Relaxed structures from a DFT study of O on F's site next to a vacancy of F in CaF2 (Fm-3m)

They can include metastable forms and reference structures, such as a clean host or a free molecule. Learned potentials proposed many of the starting structures, and made any amorphous part.

A periodic cell (Ca40F78O, charge +1, net moment 1 μB), relaxed in HSE06:
119
Lattice="-5.4676 8.2014 8.2014 -8.2014 8.2014 -5.4676 -8.2014 -5.4676 8.2014" pbc="T T T"
Ca -8.203 8.201 -5.458
F -6.828 6.828 -4.102
Ca -8.193 5.468 -2.732
F -6.804 4.098 -1.372
F -4.014 4.093 -1.374
F -9.574 6.838 -1.368
F -6.836 6.83 -1.363
F -9.553 9.584 -1.386
Ca -8.194 2.741 -0.008
Ca -2.727 2.725 0.007
Ca -10.947 5.47 -0.003
Ca -5.467 5.464 -0.004
Ca -8.215 8.204 -0.008
Ca -10.903 10.983 -0.01
F -1.347 1.382 1.349
F -6.833 1.368 1.356
F -4.088 1.369 1.355
F -12.29 4.096 1.387
F -9.573 4.1 1.365
F -6.837 4.104 1.361
F -4.101 4.104 1.357
F -9.663 6.837 1.368
F -6.879 6.828 1.36
F -12.522 6.858 1.397
F -12.265 9.632 1.366
F -9.573 9.567 1.354
F -12.302 12.352 1.369
Ca -2.71 0.005 2.71
Ca -10.913 2.711 2.735
Ca -5.465 2.757 2.707
Ca -8.216 5.455 2.733
Ca -10.953 8.206 2.746
Ca -13.571 5.369 2.831
Ca -13.658 10.937 2.752
F -15.041 6.833 3.823
F -4.095 -1.342 4.093
F -9.548 1.341 4.103
F -12.283 1.35 4.106
F -6.816 1.352 4.08
F -4.046 1.427 4.061
F -15.01 4.081 4.12
F -12.264 4.058 4.135
F -9.557 4.075 4.112
F -6.835 4.082 4.103
F -4.104 4.122 4.101
F -12.297 6.807 4.145
F -9.588 6.814 4.097
F -6.848 6.81 4.099
F -15.064 9.585 4.125
F -12.321 9.555 4.093
F -9.596 9.555 4.092
F -15.031 12.307 4.106
F -12.296 12.292 4.1
F -15.025 15.045 4.096
O -6.827 -1.375 4.526
Ca -5.326 0.144 5.404
Ca -16.404 5.464 5.445
Ca -10.917 -0.006 5.456
Ca -13.665 2.704 5.493
Ca -8.199 2.708 5.462
Ca -10.918 5.449 5.501
Ca -5.475 5.466 5.466
Ca -13.658 8.215 5.461
Ca -8.243 8.153 5.463
Ca -10.922 10.933 5.465
Ca -16.404 10.962 5.493
F -15.034 6.839 6.723
F -9.355 -1.386 6.844
F -12.297 1.352 6.837
F -9.583 1.372 6.848
F -6.831 4.004 6.836
F -15.036 4.104 6.833
F -12.306 4.098 6.843
F -9.558 4.086 6.846
F -9.573 6.818 6.844
F -6.834 6.786 6.838
F -17.759 6.856 6.826
F -6.876 9.506 6.83
F -17.78 9.596 6.843
F -15.035 9.575 6.838
F -12.305 9.566 6.821
F -9.577 9.562 6.832
F -17.783 12.328 6.849
F -15.036 12.315 6.843
F -6.847 -3.877 6.851
F -6.824 1.146 6.851
F -12.306 6.836 6.878
Ca -10.961 2.752 8.207
Ca -13.679 5.465 8.194
Ca -8.195 5.452 8.207
Ca -16.405 8.219 8.181
Ca -10.933 8.204 8.208
Ca -19.138 10.959 8.198
Ca -8.303 0.098 8.293
F -15.037 6.843 9.515
F -9.587 -1.34 9.585
F -12.33 1.367 9.567
F -9.61 1.408 9.602
F -15.04 4.103 9.555
F -12.308 4.109 9.567
F -9.572 4.111 9.582
F -17.764 6.85 9.561
F -9.564 6.832 9.568
F -17.769 9.577 9.564
F -15.027 9.566 9.569
F -20.503 9.664 9.569
F -12.303 6.836 9.662
Ca -13.693 2.711 10.91
Ca -16.429 5.46 10.9
Ca -10.924 5.46 10.921
Ca -19.131 8.214 10.937
Ca -13.684 8.214 10.903
Ca -10.964 0.017 10.957
F -12.315 1.384 12.311
F -15.103 4.042 12.263
F -12.325 4.103 12.287
F -17.759 6.828 12.298
F -15.029 6.809 12.265
Ca -13.813 5.322 13.6

A periodic cell (Ca40F78O), relaxed in HSE06:
119
Lattice="-5.4676 8.2014 8.2014 -8.2014 8.2014 -5.4676 -8.2014 -5.4676 8.2014" pbc="T T T"
F -6.824 6.831 -4.104
F -6.798 4.094 -1.369
F -4.011 4.099 -1.373
F -9.515 6.829 -1.372
F -6.811 6.827 -1.366
F -9.55 9.579 -1.393
Ca -8.189 2.709 0.022
Ca -2.695 2.729 -0.023
Ca -10.937 5.463 -0.002
Ca -5.457 5.463 -0.002
Ca -8.207 8.201 -0.014
Ca -10.937 10.943 -0.016
F -4.057 1.389 1.329
F -1.327 1.389 1.339
F -12.301 9.6 1.342
F -9.591 9.554 1.341
F -6.798 1.365 1.369
F -12.265 4.069 1.406
F -9.554 4.096 1.375
F -6.827 4.106 1.361
F -4.083 4.114 1.351
F -12.537 6.829 1.38
F -9.662 6.834 1.366
F -6.878 6.82 1.356
F -12.315 12.342 1.367
Ca -2.703 0.004 2.706
Ca -10.883 2.683 2.742
Ca -5.455 2.759 2.705
Ca -8.213 5.465 2.737
Ca -10.979 8.205 2.714
Ca -13.672 10.913 2.726
Ca -13.559 5.36 2.823
Ca -8.102 -0.093 2.857
F -15.034 6.835 3.827
F -4.064 1.39 4.038
F -3.967 -1.342 4.099
F -9.54 1.343 4.141
F -12.283 1.351 4.111
F -6.805 1.496 4.094
F -15 4.082 4.117
F -12.253 4.057 4.143
F -9.554 4.084 4.114
F -4.102 4.094 4.103
F -6.836 4.151 4.104
F -12.293 6.809 4.119
F -9.583 6.827 4.091
F -6.847 6.843 4.1
F -15.071 9.59 4.128
F -12.328 9.552 4.085
F -9.607 9.556 4.076
F -15.04 12.309 4.109
F -12.325 12.282 4.092
F -15.014 15.052 4.089
O -6.834 -1.365 4.264
Ca -5.452 0.017 5.294
Ca -16.399 5.464 5.448
Ca -10.917 0.001 5.464
Ca -13.654 2.707 5.494
Ca -8.199 2.722 5.47
Ca -10.91 5.465 5.496
Ca -5.482 5.469 5.47
Ca -13.662 8.215 5.456
Ca -8.215 8.195 5.454
Ca -10.932 10.932 5.459
Ca -16.422 10.981 5.503
Ca -13.656 13.663 5.466
F -15.033 6.839 6.725
F -6.821 -3.863 6.845
F -9.334 -1.357 6.841
F -6.846 1.13 6.849
F -12.294 1.364 6.849
F -6.84 4.011 6.845
F -15.034 4.103 6.823
F -12.303 4.106 6.848
F -17.757 6.841 6.833
F -12.303 6.841 6.821
F -9.562 6.839 6.838
F -6.835 6.798 6.839
F -15.033 9.568 6.842
F -12.305 9.565 6.818
F -9.568 9.578 6.814
F -9.594 1.401 6.878
F -9.564 4.111 6.853
F -17.77 9.584 6.858
F -17.783 12.324 6.88
F -15.026 12.304 6.851
Ca -8.201 -5.442 8.183
Ca -10.962 2.786 8.243
Ca -13.669 5.475 8.203
Ca -8.219 5.467 8.235
Ca -16.383 8.205 8.213
Ca -10.931 8.203 8.21
Ca -19.132 10.947 8.203
Ca -8.307 0.108 8.294
F -15.058 4.086 9.541
F -15.044 6.811 9.531
F -12.302 6.838 9.535
F -9.576 -1.342 9.588
F -12.327 1.368 9.576
F -9.613 1.406 9.621
F -12.337 4.117 9.586
F -9.576 4.118 9.597
F -17.786 6.833 9.558
F -9.565 6.86 9.578
F -17.766 9.556 9.579
F -15.017 9.554 9.582
F -20.503 9.66 9.573
Ca -13.692 2.714 10.917
Ca -16.441 5.461 10.9
Ca -19.141 8.205 10.937
Ca -10.956 0.005 10.969
Ca -11.027 5.564 11.066
F -15.083 4.08 12.245
F -12.31 1.322 12.319
F -12.33 3.972 12.3
F -17.823 6.833 12.301
F -15.164 6.812 12.277
Ca -13.685 5.453 13.491
F -15.045 4.073 15.005

A periodic cell (Ca40F78O, charge -1, net moment 1 μB), relaxed in HSE06:
119
Lattice="-5.4676 8.2014 8.2014 -8.2014 8.2014 -5.4676 -8.2014 -5.4676 8.2014" pbc="T T T"
F -6.832 6.833 -4.103
F -6.832 4.097 -1.368
F -4.1 4.102 -1.37
F -9.515 6.83 -1.373
F -6.813 6.83 -1.371
F -9.558 9.566 -1.372
Ca -2.709 2.737 -0.022
Ca -10.932 5.463 -0.002
Ca -5.46 5.465 -0.002
Ca -8.196 8.198 -0.006
Ca -10.95 10.918 -0.006
F -4.077 1.383 1.341
F -6.809 1.368 1.363
F -1.349 1.374 1.362
F -12.276 4.074 1.385
F -9.552 4.099 1.372
F -6.827 4.103 1.362
F -4.091 4.109 1.359
F -12.311 6.807 1.358
F -9.569 6.834 1.362
F -6.837 6.825 1.36
F -12.3 9.578 1.362
F -9.574 9.558 1.354
F -12.312 12.305 1.363
Ca -2.723 0 2.723
Ca -10.912 2.711 2.738
Ca -5.461 2.737 2.725
Ca -13.657 5.456 2.735
Ca -8.2 5.473 2.733
Ca -10.961 8.198 2.709
Ca -13.683 10.914 2.716
Ca -8.112 -0.088 2.837
O -6.834 -1.367 4.143
F -3.98 -1.366 4.09
F -12.304 1.361 4.103
F -9.566 1.368 4.129
F -4.085 1.369 4.065
F -6.827 1.485 4.095
F -15.023 4.093 4.106
F -12.284 4.087 4.116
F -9.562 4.105 4.099
F -4.099 4.086 4.101
F -6.833 4.151 4.099
F -15.035 6.834 4.122
F -12.297 6.829 4.09
F -9.569 6.838 4.091
F -6.837 6.849 4.099
F -15.05 9.579 4.111
F -12.315 9.564 4.098
F -9.589 9.565 4.088
F -15.042 12.306 4.103
F -12.327 12.293 4.094
F -15.026 15.041 4.091
Ca -5.53 -0.065 5.368
Ca -10.933 0.003 5.471
Ca -13.66 2.732 5.468
Ca -8.202 2.735 5.47
Ca -16.397 5.469 5.466
Ca -10.931 5.473 5.463
Ca -5.474 5.468 5.469
Ca -13.675 8.202 5.462
Ca -8.194 8.219 5.458
Ca -10.945 10.933 5.461
Ca -16.421 10.954 5.477
Ca -13.667 13.665 5.463
F -6.809 -4.091 6.836
F -9.557 -1.34 6.837
F -12.302 1.373 6.843
F -6.859 1.355 6.835
F -15.032 4.097 6.827
F -12.301 4.105 6.837
F -9.573 4.119 6.835
F -6.842 4.099 6.84
F -17.766 6.828 6.84
F -15.035 6.834 6.84
F -12.301 6.838 6.794
F -9.565 6.845 6.825
F -6.837 6.832 6.832
F -17.764 9.56 6.85
F -15.037 9.565 6.837
F -12.307 9.569 6.829
F -9.573 9.579 6.816
F -15.028 12.295 6.838
F -9.585 1.393 6.86
F -17.769 12.299 6.86
Ca -8.198 -5.446 8.181
Ca -8.211 0.011 8.21
Ca -10.937 2.759 8.227
Ca -13.665 5.472 8.206
Ca -8.219 5.474 8.219
Ca -16.386 8.195 8.224
Ca -10.933 8.203 8.199
Ca -19.133 10.932 8.205
Ca -13.667 10.914 8.22
F -12.3 6.838 9.477
F -9.57 -1.364 9.579
F -12.306 1.366 9.571
F -9.583 1.374 9.594
F -15.047 4.087 9.552
F -12.324 4.105 9.572
F -9.567 4.105 9.571
F -17.784 6.825 9.566
F -15.04 6.812 9.571
F -9.565 6.859 9.562
F -20.508 9.571 9.57
F -17.772 9.55 9.58
F -15.035 9.567 9.571
Ca -10.933 -0.005 10.946
Ca -13.669 2.732 10.934
Ca -16.415 5.466 10.93
Ca -19.147 8.196 10.934
Ca -11.022 5.557 11.038
F -12.302 1.317 12.306
F -12.307 3.984 12.301
F -15.053 4.097 12.27
F -17.825 6.834 12.302
F -15.156 6.832 12.298
Ca -13.605 5.533 13.571
F -15.044 4.093 15.029

A periodic cell (Ca40F78O, charge +1, net moment 1 μB), relaxed in DD-r2SCAN (45.6% exact exchange):
119
Lattice="-5.4035 8.1053 8.1053 -8.1053 8.1053 -5.4035 -8.1053 -5.4035 8.1053" pbc="T T T"
Ca -8.105 8.105 -5.396
F -6.747 6.752 -4.054
Ca -8.097 5.404 -2.7
F -3.975 4.046 -1.358
F -6.728 4.05 -1.357
F -9.462 6.758 -1.353
F -9.439 9.472 -1.37
F -6.755 6.75 -1.348
Ca -8.098 2.708 -0.009
Ca -2.694 2.695 0.005
Ca -10.818 5.409 -0.002
Ca -5.402 5.4 -0.006
Ca -8.116 8.107 -0.009
Ca -10.773 10.855 -0.012
F -6.752 1.352 1.343
F -4.041 1.354 1.338
F -1.329 1.367 1.333
F -9.462 4.052 1.348
F -6.756 4.056 1.344
F -4.048 4.058 1.34
F -6.792 6.747 1.342
F -9.463 9.455 1.337
F -12.145 4.048 1.37
F -12.363 6.776 1.374
F -9.538 6.758 1.352
F -12.118 9.516 1.35
F -12.157 12.198 1.353
Ca -2.676 0.007 2.676
Ca -10.783 2.678 2.703
Ca -5.399 2.727 2.674
Ca -8.118 5.392 2.699
Ca -10.822 8.11 2.712
Ca -13.498 10.81 2.718
Ca -13.41 5.306 2.796
F -14.861 6.755 3.801
F -4.046 -1.322 4.044
F -6.731 1.342 4.034
F -3.992 1.415 4.008
F -9.477 6.734 4.048
F -12.174 9.445 4.046
F -9.481 9.445 4.044
F -14.848 14.867 4.047
F -12.138 1.335 4.057
F -9.432 1.324 4.056
F -14.832 4.036 4.068
F -12.117 4.009 4.088
F -9.444 4.029 4.062
F -6.754 4.038 4.054
F -4.056 4.075 4.053
F -12.151 6.728 4.086
F -6.767 6.731 4.05
F -14.885 9.473 4.072
F -14.855 12.161 4.058
F -12.152 12.151 4.051
O -6.749 -1.355 4.444
Ca -5.257 0.148 5.338
Ca -10.788 -0.007 5.393
Ca -13.503 2.673 5.428
Ca -8.099 2.679 5.399
Ca -16.208 5.403 5.382
Ca -10.789 5.385 5.434
Ca -5.41 5.404 5.403
Ca -13.499 8.117 5.395
Ca -8.146 8.059 5.399
Ca -16.212 10.836 5.429
Ca -10.796 10.806 5.401
F -14.859 4.056 6.748
F -17.548 6.777 6.741
F -14.857 6.76 6.661
F -12.159 9.454 6.743
F -6.767 -3.845 6.768
F -9.254 -1.368 6.763
F -6.741 1.147 6.769
F -12.148 1.336 6.756
F -9.467 1.356 6.769
F -9.444 4.036 6.765
F -6.75 3.971 6.756
F -12.162 4.051 6.763
F -9.46 6.738 6.765
F -6.754 6.717 6.757
F -12.161 6.756 6.783
F -6.796 9.398 6.75
F -17.57 9.484 6.764
F -14.857 9.464 6.753
F -9.462 9.451 6.751
F -17.577 12.187 6.768
F -14.861 12.173 6.763
Ca -10.831 2.72 8.111
Ca -13.518 5.404 8.097
Ca -8.098 5.391 8.111
Ca -16.209 8.122 8.087
Ca -10.805 8.108 8.109
Ca -18.915 10.83 8.103
Ca -8.203 0.099 8.196
F -14.864 4.055 9.44
F -17.554 6.773 9.447
F -14.86 6.762 9.416
F -9.472 -1.324 9.47
F -12.18 1.352 9.453
F -9.496 1.395 9.492
F -12.165 4.062 9.458
F -9.46 4.064 9.468
F -12.158 6.756 9.528
F -9.452 6.754 9.457
F -20.262 9.538 9.456
F -17.56 9.468 9.452
F -14.849 9.453 9.454
Ca -10.833 0.019 10.828
Ca -13.531 2.679 10.781
Ca -16.237 5.397 10.773
Ca -10.798 5.4 10.793
Ca -18.907 8.118 10.808
Ca -13.519 8.115 10.778
F -14.929 3.991 12.114
F -12.183 4.054 12.143
F -14.856 6.728 12.127
F -12.17 1.37 12.167
F -17.552 6.749 12.153
Ca -13.656 5.256 13.439

A periodic cell (Ca40F78O), relaxed in DD-r2SCAN (45.6% exact exchange):
119
Lattice="-5.4035 8.1053 8.1053 -8.1053 8.1053 -5.4035 -8.1053 -5.4035 8.1053" pbc="T T T"
F -6.747 6.757 -4.059
F -6.728 4.047 -1.356
F -3.982 4.053 -1.36
F -6.736 6.748 -1.354
F -9.41 6.752 -1.359
F -9.438 9.47 -1.378
Ca -8.096 2.682 0.017
Ca -2.668 2.702 -0.026
Ca -10.812 5.404 -0.003
Ca -5.396 5.401 -0.006
Ca -8.112 8.106 -0.016
Ca -10.808 10.818 -0.02
F -4.015 1.374 1.313
F -1.315 1.376 1.319
F -6.75 4.061 1.341
F -4.034 4.067 1.332
F -6.792 6.742 1.336
F -9.533 6.756 1.348
F -9.482 9.445 1.324
F -12.161 9.482 1.319
F -12.172 12.186 1.349
F -6.724 1.351 1.352
F -12.124 4.024 1.386
F -9.448 4.048 1.356
F -12.369 6.75 1.361
Ca -2.671 0.008 2.671
Ca -10.759 2.654 2.709
Ca -5.393 2.73 2.671
Ca -8.117 5.403 2.701
Ca -10.849 8.108 2.679
Ca -13.516 10.788 2.691
Ca -8.017 -0.084 2.815
Ca -13.403 5.3 2.784
F -14.859 6.758 3.797
F -3.923 -1.321 4.047
F -4.013 1.384 3.986
F -6.725 1.48 4.043
F -9.476 6.75 4.04
F -6.77 6.759 4.05
F -12.185 9.443 4.033
F -9.497 9.446 4.028
F -12.18 12.143 4.041
F -14.838 14.875 4.037
F -12.144 1.336 4.06
F -9.431 1.33 4.09
F -14.826 4.04 4.065
F -12.11 4.009 4.091
F -9.444 4.041 4.064
F -6.757 4.098 4.053
F -4.057 4.054 4.053
F -12.153 6.731 4.066
F -14.895 9.478 4.076
F -14.866 12.162 4.058
O -6.756 -1.347 4.223
Ca -5.38 0.029 5.234
Ca -10.792 0 5.4
Ca -13.496 2.678 5.426
Ca -8.102 2.693 5.405
Ca -16.206 5.405 5.381
Ca -10.785 5.401 5.428
Ca -5.419 5.407 5.406
Ca -13.506 8.118 5.388
Ca -8.123 8.1 5.387
Ca -10.808 10.805 5.393
Ca -16.232 10.854 5.438
Ca -13.5 13.505 5.399
F -14.859 4.057 6.739
F -17.549 6.763 6.748
F -14.859 6.761 6.659
F -12.162 6.763 6.735
F -12.163 9.454 6.736
F -9.456 9.466 6.734
F -6.745 -3.842 6.764
F -9.247 -1.339 6.761
F -6.765 1.145 6.768
F -12.149 1.35 6.767
F -9.483 1.385 6.793
F -6.762 3.986 6.763
F -12.161 4.061 6.764
F -9.453 4.061 6.772
F -6.758 6.733 6.756
F -9.453 6.759 6.755
F -17.563 9.471 6.775
F -14.86 9.46 6.756
F -17.577 12.182 6.797
F -14.853 12.163 6.769
Ca -8.104 -5.378 8.084
Ca -10.835 2.754 8.143
Ca -13.512 5.415 8.105
Ca -8.122 5.407 8.134
Ca -16.193 8.11 8.114
Ca -10.805 8.109 8.11
Ca -18.912 10.821 8.107
Ca -8.21 0.11 8.192
F -14.883 4.042 9.426
F -14.867 6.736 9.427
F -17.579 6.758 9.441
F -12.159 6.76 9.417
F -9.463 -1.322 9.472
F -12.179 1.352 9.459
F -9.501 1.396 9.506
F -12.193 4.071 9.472
F -9.47 4.078 9.487
F -9.455 6.781 9.464
F -14.839 9.439 9.47
F -20.265 9.53 9.458
F -17.559 9.45 9.464
Ca -10.828 0.009 10.836
Ca -13.532 2.683 10.786
Ca -16.25 5.398 10.771
Ca -18.919 8.11 10.805
Ca -10.893 5.495 10.927
F -14.913 4.027 12.096
F -14.989 6.731 12.134
F -12.169 1.315 12.171
F -12.188 3.929 12.153
F -17.612 6.754 12.154
Ca -13.537 5.381 13.336
F -14.867 4.035 14.823

A periodic cell (Ca40F78O, charge -1, net moment 1 μB), relaxed in DD-r2SCAN (45.6% exact exchange):
119
Lattice="-5.4035 8.1053 8.1053 -8.1053 8.1053 -5.4035 -8.1053 -5.4035 8.1053" pbc="T T T"
F -6.754 6.755 -4.055
F -4.058 4.054 -1.353
F -9.406 6.751 -1.356
F -6.736 6.751 -1.355
F -9.446 9.455 -1.354
F -6.754 4.05 -1.35
Ca -8.103 2.683 0.018
Ca -2.68 2.707 -0.02
Ca -10.803 5.4 -0.001
Ca -5.397 5.402 -0.001
Ca -8.099 8.103 -0.005
Ca -10.821 10.792 -0.005
F -6.732 1.353 1.348
F -4.032 1.366 1.328
F -1.335 1.358 1.346
F -6.749 4.057 1.347
F -4.043 4.06 1.344
F -12.155 6.73 1.344
F -6.754 6.747 1.345
F -9.452 6.755 1.347
F -9.463 9.448 1.34
F -12.16 9.462 1.344
F -12.167 12.158 1.349
F -12.135 4.03 1.368
F -9.442 4.051 1.356
Ca -2.691 0.001 2.693
Ca -10.787 2.682 2.707
Ca -5.398 2.706 2.694
Ca -13.501 5.397 2.702
Ca -8.104 5.409 2.702
Ca -10.831 8.102 2.68
Ca -13.523 10.789 2.686
Ca -8.025 -0.08 2.797
F -3.932 -1.348 4.045
F -4.038 1.356 4.021
F -6.748 1.469 4.049
F -12.155 6.751 4.045
F -9.458 6.76 4.044
F -12.169 9.454 4.05
F -9.476 9.454 4.042
F -12.181 12.151 4.047
F -14.849 14.864 4.045
O -6.754 -1.35 4.095
F -12.163 1.347 4.055
F -9.456 1.354 4.079
F -14.849 4.047 4.059
F -12.143 4.042 4.064
F -4.052 4.042 4.054
F -9.452 4.06 4.052
F -6.754 4.099 4.051
F -14.859 6.755 4.089
F -6.757 6.766 4.052
F -14.872 9.467 4.064
F -14.866 12.161 4.055
Ca -5.458 -0.056 5.313
Ca -10.807 0.004 5.407
Ca -13.501 2.702 5.404
Ca -8.106 2.706 5.407
Ca -16.206 5.405 5.405
Ca -10.804 5.41 5.4
Ca -5.41 5.405 5.406
Ca -13.514 8.107 5.401
Ca -8.099 8.122 5.395
Ca -16.227 10.824 5.413
Ca -10.817 10.806 5.398
Ca -13.507 13.505 5.4
F -14.856 4.05 6.749
F -12.157 6.758 6.717
F -9.453 6.764 6.745
F -12.162 9.458 6.75
F -9.459 9.466 6.74
F -6.731 -4.055 6.756
F -9.458 -1.324 6.758
F -12.159 1.359 6.763
F -9.472 1.375 6.778
F -6.778 1.353 6.756
F -12.157 4.058 6.755
F -9.461 4.07 6.757
F -6.762 4.059 6.761
F -17.558 6.749 6.762
F -14.86 6.755 6.766
F -6.758 6.756 6.753
F -17.555 9.447 6.768
F -14.862 9.455 6.759
F -17.559 12.154 6.778
F -14.851 12.152 6.759
Ca -8.102 -5.383 8.087
Ca -8.112 0.009 8.113
Ca -10.809 2.726 8.129
Ca -13.505 5.409 8.111
Ca -8.122 5.412 8.122
Ca -16.195 8.099 8.128
Ca -10.805 8.108 8.104
Ca -18.909 10.803 8.108
F -14.871 4.041 9.443
F -12.156 6.759 9.364
F -9.457 -1.347 9.467
F -12.159 1.348 9.459
F -9.468 1.359 9.478
F -12.177 4.056 9.46
F -9.458 4.061 9.464
F -17.576 6.747 9.454
F -14.864 6.735 9.462
F -9.453 6.777 9.452
F -17.562 9.441 9.468
F -20.267 9.453 9.459
F -14.855 9.452 9.463
Ca -10.804 -0.004 10.816
Ca -13.508 2.7 10.806
Ca -16.223 5.402 10.803
Ca -18.922 8.1 10.807
Ca -10.885 5.485 10.901
F -14.876 4.048 12.13
F -12.158 1.305 12.161
F -12.162 3.937 12.158
F -17.614 6.755 12.159
F -14.98 6.752 12.156
Ca -13.454 5.46 13.42
F -14.864 4.05 14.851

A periodic cell (Ca40F78O, charge +1, net moment 1 μB), relaxed in r2SCAN:
119
Lattice="-5.4383 8.1575 8.1575 -8.1575 8.1575 -5.4383 -8.1575 -5.4383 8.1575" pbc="T T T"
Ca -8.157 8.159 -5.431
F -6.791 6.794 -4.08
Ca -8.149 5.439 -2.718
F -6.77 4.076 -1.366
F -3.999 4.072 -1.366
F -9.525 6.802 -1.362
F -6.8 6.793 -1.356
F -9.5 9.534 -1.379
Ca -8.15 2.725 -0.008
Ca -2.71 2.713 0.004
Ca -10.889 5.442 -0.001
Ca -5.437 5.435 -0.006
Ca -8.17 8.16 -0.009
Ca -10.843 10.924 -0.011
F -4.065 1.364 1.345
F -1.338 1.376 1.341
F -4.075 4.084 1.349
F -9.523 9.515 1.345
F -6.794 1.361 1.351
F -12.221 4.072 1.38
F -9.521 4.077 1.357
F -6.799 4.082 1.353
F -12.445 6.818 1.383
F -9.601 6.8 1.36
F -6.837 6.791 1.351
F -12.197 9.578 1.359
F -12.235 12.279 1.361
Ca -2.693 0.007 2.693
Ca -10.851 2.694 2.721
Ca -5.434 2.744 2.691
Ca -8.17 5.426 2.717
Ca -10.893 8.161 2.729
Ca -13.585 10.879 2.735
Ca -13.496 5.34 2.816
F -14.957 6.798 3.822
F -4.021 1.421 4.034
F -4.075 -1.335 4.07
F -12.216 1.343 4.085
F -9.493 1.332 4.082
F -6.778 1.346 4.061
F -12.195 4.035 4.114
F -14.928 4.061 4.095
F -9.504 4.054 4.09
F -6.797 4.061 4.08
F -4.082 4.101 4.079
F -12.228 6.772 4.114
F -9.536 6.778 4.073
F -6.81 6.775 4.076
F -14.981 9.535 4.101
F -12.253 9.505 4.071
F -9.542 9.505 4.068
F -14.951 12.241 4.084
F -12.23 12.228 4.076
F -14.942 14.964 4.072
O -6.794 -1.362 4.464
Ca -10.857 -0.006 5.429
Ca -5.296 0.143 5.372
Ca -8.153 2.694 5.435
Ca -16.313 5.438 5.416
Ca -5.445 5.438 5.438
Ca -8.197 8.111 5.433
Ca -13.586 8.169 5.429
Ca -10.865 10.875 5.435
Ca -13.591 2.69 5.463
Ca -10.858 5.421 5.469
Ca -16.316 10.907 5.465
F -14.953 6.804 6.701
F -6.809 -3.865 6.812
F -9.311 -1.376 6.807
F -6.786 1.15 6.813
F -12.228 1.345 6.8
F -9.531 1.366 6.813
F -6.793 3.993 6.799
F -14.955 4.082 6.792
F -12.24 4.077 6.806
F -9.505 4.063 6.809
F -17.661 6.82 6.786
F -12.239 6.8 6.827
F -9.52 6.782 6.808
F -6.796 6.758 6.8
F -17.684 9.545 6.808
F -14.954 9.525 6.798
F -12.239 9.514 6.785
F -9.523 9.513 6.793
F -6.839 9.458 6.793
F -17.689 12.265 6.812
F -14.956 12.252 6.808
Ca -13.605 5.438 8.148
Ca -16.314 8.174 8.139
Ca -10.902 2.739 8.164
Ca -8.149 5.426 8.163
Ca -10.874 8.161 8.16
Ca -19.035 10.902 8.157
Ca -8.257 0.1 8.25
F -9.534 -1.332 9.533
F -12.26 1.36 9.515
F -14.96 4.081 9.501
F -12.244 4.088 9.518
F -9.522 4.092 9.53
F -17.668 6.815 9.509
F -14.956 6.804 9.474
F -9.511 6.799 9.517
F -17.672 9.527 9.514
F -14.943 9.512 9.517
F -20.392 9.603 9.517
F -9.558 1.404 9.554
F -12.235 6.799 9.585
Ca -13.619 2.697 10.85
Ca -16.341 5.432 10.842
Ca -13.603 8.163 10.847
Ca -10.903 0.019 10.899
Ca -10.869 5.437 10.861
Ca -19.028 8.17 10.877
F -12.249 1.381 12.246
F -15.022 4.02 12.193
F -12.257 4.086 12.222
F -17.663 6.793 12.231
F -14.95 6.774 12.205
Ca -13.739 5.296 13.524
